[r2SCAN+rVV10//rev-vdW-DF2] the reaction Al(C2H5)3* → Al(C2H5)2* + C2H5* on Al-terminated RuAl(100) (remark: the same calculation in rev-vdW-DF2 missed its lab check): activation energy (E_a) relative to the adsorbed reactant state = 0.95 eV, saddle-point energy with respect to the gaseous reactant = -0.94 eV